Calculated properties

According to harmonic transition-state theory on rev-vdW-DF2, the reaction Ru(chd)(CO)3* → Ru(cyclo[CH2CHCHCHCHCH])(CO)3* + H* on Ru(0001) (chd: 1,3-cyclohexadiene) (remark: this method missed its lab check on barriers) has a log10 of the forward rate constant in s⁻¹ (200 °C) of 10.2, a log10 of the forward rate constant in s⁻¹ (300 °C) of 10.9, a log10 of the forward rate constant in s⁻¹ (400 °C) of 11.4, a log10 of the backward rate constant in s⁻¹ (300 °C, per site at unit coverages) of 5.2 and a log10 of the reaction probability per collision from the gas (300 °C) of 0.0.

At the harmonic transition-state theory on r²SCAN+rVV10//rev-vdW-DF2 level, the reaction Mo(N(CH3)2)4* → Mo(N(CH3)2)3* + N(CH3)2* on Si-terminated tetragonal MoSi2(112) precovered with 15.7 Si per nm² (supercell area of 1.65 nm²) (remark: the same calculation in rev-vdW-DF2 missed its lab check on clean surfaces' barriers; the surface itself rearranges; the layer rearranges into a lower form than its reference; an adsorbed state may be short-lived; the barrier may be too high, as the path starts above the reactants' lowest state; the search may have missed a lower arrangement of the layer; the layer is metastable) shows a log10 of the forward rate constant in s⁻¹ (200 °C) of 6.1, a log10 of the forward rate constant in s⁻¹ (300 °C) of 7.4 and a log10 of the forward rate constant in s⁻¹ (400 °C) of 8.3.

At the harmonic transition-state theory on RPBE//rev-vdW-DF2 level, the reaction MoCpN* → Mo(Cp)* + N* on Mo/N-terminated β-Mo2N(001) shows a log10 of the forward rate constant in s⁻¹ (200 °C) of 8.0, a log10 of the forward rate constant in s⁻¹ (300 °C) of 9.0, a log10 of the forward rate constant in s⁻¹ (400 °C) of 9.6 and a log10 of the backward rate constant in s⁻¹ (300 °C, per site at unit coverages) of 8.1.

At the harmonic transition-state theory on optB88-vdW//rev-vdW-DF2 level, the reaction CHC* + O* → C2* + OH* on Ir(211) (remark: the same calculation in rev-vdW-DF2 missed its lab check on barriers) shows a log10 of the forward rate constant in s⁻¹ (200 °C, per site at unit coverages) of -10.7, a log10 of the forward rate constant in s⁻¹ (300 °C, per site at unit coverages) of -6.5, a log10 of the forward rate constant in s⁻¹ (400 °C, per site at unit coverages) of -3.5 and a log10 of the backward rate constant in s⁻¹ (300 °C, per site at unit coverages) of -2.2.

According to harmonic transition-state theory on rev-vdW-DF2, the dissociation of adsorbed BBr₃ into adsorbed BBr₂ and Br on Mo(111) (remark: this method missed its lab check on barriers; a reactant or product has no intact minimum) has a log10 of the forward rate constant in s⁻¹ (200 °C) of 12.5, a log10 of the forward rate constant in s⁻¹ (300 °C) of 12.5, a log10 of the forward rate constant in s⁻¹ (400 °C) of 12.6 and a log10 of the reaction probability per collision from the gas (300 °C) of 0.0.

According to harmonic transition-state theory on RPBE//rev-vdW-DF2, the dissociation of adsorbed CH₃CH into adsorbed CH₃C and H on Rh(111) has a log10 of the forward rate constant in s⁻¹ (200 °C) of 13.0, a log10 of the forward rate constant in s⁻¹ (300 °C) of 13.1, a log10 of the forward rate constant in s⁻¹ (400 °C) of 13.1 and a log10 of the backward rate constant in s⁻¹ (300 °C, per site at unit coverages) of 6.1.

According to harmonic transition-state theory on r²SCAN+rVV10//rev-vdW-DF2, the reaction Al(C2H5)3* + CuCl* → Al(C2H5)3Cl* + Cu* on Al-terminated θ-CuAl2(001) (remark: the same calculation in rev-vdW-DF2 missed its lab check on barriers; further bonds break past the saddle) has a log10 of the forward rate constant in s⁻¹ (200 °C, per site at unit coverages) of 5.3, a log10 of the forward rate constant in s⁻¹ (300 °C, per site at unit coverages) of 6.4 and a log10 of the forward rate constant in s⁻¹ (400 °C, per site at unit coverages) of 7.2.

According to harmonic transition-state theory on rev-vdW-DF2, the dissociation of adsorbed HF into adsorbed F and H on Si-terminated Mo₃Si(110) (remark: this method missed its lab check on barriers) has a log10 of the forward rate constant in s⁻¹ (200 °C) of 9.2, a log10 of the forward rate constant in s⁻¹ (300 °C) of 9.6, a log10 of the forward rate constant in s⁻¹ (400 °C) of 9.9, a log10 of the backward rate constant in s⁻¹ (300 °C, per site at unit coverages) of 1.5 and a log10 of the reaction probability per collision from the gas (300 °C) of -2.5.

At the harmonic transition-state theory on RPBE//rev-vdW-DF2 level, the reaction Ir(EtCp)(cod)* + H* → Ir(cod)* + EtCpH* on Al/Ir-terminated IrAl(110) (EtCpH: 1-ethylcyclopentadiene, cod: 1,5-cyclooctadiene) (remark: the path may rise further; a lower path, on which other bonds change too, may exist; only an estimate, as no saddle converged) shows a log10 of the forward rate constant in s⁻¹ (200 °C, per site at unit coverages) of -8.9, a log10 of the forward rate constant in s⁻¹ (300 °C, per site at unit coverages) of -5.1, a log10 of the forward rate constant in s⁻¹ (400 °C, per site at unit coverages) of -2.4 and a log10 of the backward rate constant in s⁻¹ (300 °C, per site at unit coverages) of -14.9.

According to harmonic transition-state theory on rev-vdW-DF2, the elementary reaction Si₃H₈* → SiH₃SiHSiH₃* + H* on the Si-terminated (111) surface of C54-phase TiSi₂ at a preadsorbed Cl coverage of 10.3 nm⁻² (supercell area of 1.36 nm²) (remark: this method missed its lab check on clean surfaces' barriers; the surface itself rearranges; the layer rearranges into a lower form than its reference; an adsorbed state may be short-lived; it may split as it lands; the layer has a lower arrangement that the search missed; counts from the reactant's rearranged layer; the top may be too high, as its layer is in a higher form than the reactant's; may include a further rebuilding of the surface) has a log10 of the forward rate constant in s⁻¹ (200 °C) of -8.7, a log10 of the forward rate constant in s⁻¹ (300 °C) of -5.1 and a log10 of the forward rate constant in s⁻¹ (400 °C) of -2.7.

At the harmonic transition-state theory on optB88-vdW//rev-vdW-DF2 level, scission of SiH₂CH₂CHCH₂* into SiHCH₂CHCH₂* and H* on the (100) face of the δ phase of Ni₂Si terminated by Ni (axes b < a < c) (remark: the same calculation in rev-vdW-DF2 missed its lab check on barriers) shows a log10 of the forward rate constant in s⁻¹ (200 °C) of 9.2, a log10 of the forward rate constant in s⁻¹ (300 °C) of 10.1, a log10 of the forward rate constant in s⁻¹ (400 °C) of 10.6 and a log10 of the backward rate constant in s⁻¹ (300 °C, per site at unit coverages) of 13.1.

At the harmonic transition-state theory on r²SCAN+rVV10//rev-vdW-DF2 level, splitting of chemisorbed AlCl₂I into adsorbed AlClI and a chlorine adatom on Al-terminated Al₃Ta(110) (remark: the same calculation in rev-vdW-DF2 missed its lab check on barriers) shows a log10 of the forward rate constant in s⁻¹ (200 °C) of 7.2, a log10 of the forward rate constant in s⁻¹ (300 °C) of 8.2, a log10 of the forward rate constant in s⁻¹ (400 °C) of 8.9, a log10 of the backward rate constant in s⁻¹ (300 °C, per site at unit coverages) of 12.0 and a log10 of the reaction probability per collision from the gas (300 °C) of 0.0.

At the harmonic transition-state theory on RPBE//rev-vdW-DF2 level, the reaction CoCp2* → Co(Cp)* + (Cp)* on Al/Co-terminated CoAl(110) (remark: the program warned about an electronic state; the saddle has no imaginary mode on a rigid slab; DFT didn't follow the whole path; the reactant is unbound in this method, so this means little) shows a log10 of the forward rate constant in s⁻¹ (200 °C) of 3.0, a log10 of the forward rate constant in s⁻¹ (300 °C) of 4.6 and a log10 of the forward rate constant in s⁻¹ (400 °C) of 5.8.

According to harmonic transition-state theory on rev-vdW-DF2, the reaction Al(CH3)3* + CuCl* → Al(CH3)3Cl* + Cu* on Cu(111) (remark: this method missed its lab check on barriers; the path may rise further; a lower minimum lies just before the saddle; only an estimate, as no saddle converged) has a log10 of the forward rate constant in s⁻¹ (200 °C, per site at unit coverages) of 10.6, a log10 of the forward rate constant in s⁻¹ (300 °C, per site at unit coverages) of 11.1 and a log10 of the forward rate constant in s⁻¹ (400 °C, per site at unit coverages) of 11.5.

At the harmonic transition-state theory on RPBE//rev-vdW-DF2 level, the reaction cyclo[CH(SiH2)CHCHCHCH]* → cyclo[CH(SiH)CHCHCHCH]* + H* on Si-terminated ZrSi2(021) (axes c < a < b) shows a log10 of the forward rate constant in s⁻¹ (200 °C) of 8.0, a log10 of the forward rate constant in s⁻¹ (300 °C) of 8.9, a log10 of the forward rate constant in s⁻¹ (400 °C) of 9.5 and a log10 of the backward rate constant in s⁻¹ (300 °C, per site at unit coverages) of 6.5.

At the harmonic transition-state theory on RPBE//rev-vdW-DF2 level, the reaction CH3CHCH3* → CH3CHCH2* + H* on Al-terminated γ-TiAl(110) shows a log10 of the forward rate constant in s⁻¹ (200 °C) of 2.1, a log10 of the forward rate constant in s⁻¹ (300 °C) of 4.0, a log10 of the forward rate constant in s⁻¹ (400 °C) of 5.3 and a log10 of the backward rate constant in s⁻¹ (300 °C, per site at unit coverages) of 3.0.

At the harmonic transition-state theory on RPBE//rev-vdW-DF2 level, the dissociation of adsorbed CH₂CH into adsorbed CH₂ and CH on the Si-terminated TaSi₂(101̄2) surface shows a log10 of the forward rate constant in s⁻¹ (200 °C) of 4.6, a log10 of the forward rate constant in s⁻¹ (300 °C) of 6.1 and a log10 of the forward rate constant in s⁻¹ (400 °C) of 7.2.

According to harmonic transition-state theory on RPBE//rev-vdW-DF2, TiI₂* → TiI* + I* on Si-terminated TiSi(210) (b < c < a) has a log10 of the forward rate constant in s⁻¹ (200 °C) of -0.4, a log10 of the forward rate constant in s⁻¹ (300 °C) of 1.9, a log10 of the forward rate constant in s⁻¹ (400 °C) of 3.6 and a log10 of the backward rate constant in s⁻¹ (300 °C, per site at unit coverages) of 10.2.

At the harmonic transition-state theory on r²SCAN+rVV10//rev-vdW-DF2 level, the fragmentation of surface-bound CNH into surface-bound NH and a carbon adatom on the silicon-terminated (011) face of MnP-type RhSi (axes chosen so that b < a < c) (remark: the same calculation in rev-vdW-DF2 missed its lab check on barriers; the barrier may be too low, as DFT didn't follow the whole path) shows a log10 of the forward rate constant in s⁻¹ (200 °C) of -12.6, a log10 of the forward rate constant in s⁻¹ (300 °C) of -8.1, a log10 of the forward rate constant in s⁻¹ (400 °C) of -4.9 and a log10 of the backward rate constant in s⁻¹ (300 °C, per site at unit coverages) of 2.2.

According to harmonic transition-state theory on rev-vdW-DF2, bond cleavage in Ta(NH₃)Cl₄* yielding Ta(NH₂)Cl₄* + H* on ε-TaN(101̄1) terminated by N atoms (remark: this method missed its lab check on barriers) has a log10 of the forward rate constant in s⁻¹ (200 °C) of 2.9, a log10 of the forward rate constant in s⁻¹ (300 °C) of 4.6 and a log10 of the forward rate constant in s⁻¹ (400 °C) of 5.9.

According to harmonic transition-state theory on RPBE//rev-vdW-DF2, AlH(acac)* decomposition to AlH* and acac* over Al/Sc-terminated Al₃Sc(111) (acac: acetylacetonate) (remark: DFT didn't follow the whole path) has a log10 of the forward rate constant in s⁻¹ (200 °C) of -3.9, a log10 of the forward rate constant in s⁻¹ (300 °C) of -1.3, a log10 of the forward rate constant in s⁻¹ (400 °C) of 0.6 and a log10 of the backward rate constant in s⁻¹ (300 °C, per site at unit coverages) of 3.6.

According to harmonic transition-state theory on rev-vdW-DF2, PF* → F* + P* on Co/Si-terminated CoSi(100) (remark: this method missed its lab check on barriers) has a log10 of the forward rate constant in s⁻¹ (200 °C) of 10.3, a log10 of the forward rate constant in s⁻¹ (300 °C) of 10.7, a log10 of the forward rate constant in s⁻¹ (400 °C) of 11.0 and a log10 of the backward rate constant in s⁻¹ (300 °C, per site at unit coverages) of 1.6.

According to harmonic transition-state theory on r²SCAN+rVV10//rev-vdW-DF2, the reaction cyclo[C(CH2CH3)(Si)CHCHCHCH]* → (EtCp)* + Si* on Ni/Si-terminated NiSi(010) (axes b < a < c) (remark: the same calculation in rev-vdW-DF2 missed its lab check on barriers) has a log10 of the forward rate constant in s⁻¹ (200 °C) of 6.8, a log10 of the forward rate constant in s⁻¹ (300 °C) of 8.0, a log10 of the forward rate constant in s⁻¹ (400 °C) of 8.9 and a log10 of the backward rate constant in s⁻¹ (300 °C, per site at unit coverages) of 3.5.

According to harmonic transition-state theory on RPBE//rev-vdW-DF2, CH₂N* → HCN* + H* on Al/Rh-terminated RhAl(110) has a log10 of the forward rate constant in s⁻¹ (200 °C) of 3.1, a log10 of the forward rate constant in s⁻¹ (300 °C) of 4.9, a log10 of the forward rate constant in s⁻¹ (400 °C) of 6.2 and a log10 of the backward rate constant in s⁻¹ (300 °C, per site at unit coverages) of 5.6.

At the harmonic transition-state theory on optB88-vdW//rev-vdW-DF2 level, the reaction RuCl2* + H* → RuCl* + HCl* on Ru/Si-terminated CsCl-type RuSi(110) (remark: the same calculation in rev-vdW-DF2 missed its lab check on barriers) shows a log10 of the forward rate constant in s⁻¹ (200 °C, per site at unit coverages) of -2.4, a log10 of the forward rate constant in s⁻¹ (300 °C, per site at unit coverages) of 0.3, a log10 of the forward rate constant in s⁻¹ (400 °C, per site at unit coverages) of 2.3 and a log10 of the backward rate constant in s⁻¹ (300 °C, per site at unit coverages) of 9.9.

According to harmonic transition-state theory on rev-vdW-DF2, the reaction SiCl2* → SiCl* + Cl* on W(110) (remark: this method missed its lab check on barriers; further bonds break past the saddle) has a log10 of the forward rate constant in s⁻¹ (200 °C) of 12.4, a log10 of the forward rate constant in s⁻¹ (300 °C) of 12.5, a log10 of the forward rate constant in s⁻¹ (400 °C) of 12.6, a log10 of the backward rate constant in s⁻¹ (300 °C, per site at unit coverages) of 1.4 and a log10 of the reaction probability per collision from the gas (300 °C) of 0.0.

At the harmonic transition-state theory on optB88-vdW//rev-vdW-DF2 level, the surface step NH₂* + O* → NH* + OH* on the (111) face of nickel (remark: the same calculation in rev-vdW-DF2 missed its lab check on barriers) shows a log10 of the forward rate constant in s⁻¹ (200 °C, per site at unit coverages) of 3.4, a log10 of the forward rate constant in s⁻¹ (300 °C, per site at unit coverages) of 5.1, a log10 of the forward rate constant in s⁻¹ (400 °C, per site at unit coverages) of 6.3 and a log10 of the backward rate constant in s⁻¹ (300 °C, per site at unit coverages) of 3.6.

At the harmonic transition-state theory on rev-vdW-DF2 level, the surface reaction CC(C)NH₂_ads → CCNH₂_ads + C_ads over Co(0001) (remark: this method missed its lab check on barriers) shows a log10 of the forward rate constant in s⁻¹ (200 °C) of 1.9, a log10 of the forward rate constant in s⁻¹ (300 °C) of 3.9, a log10 of the forward rate constant in s⁻¹ (400 °C) of 5.4 and a log10 of the backward rate constant in s⁻¹ (300 °C, per site at unit coverages) of 5.7.